Computed values

ordered Ga0.5Al0.5N in P3m1, no. 156 by rev-vdW-DF2 → atomic volume 11.2 A^3/atom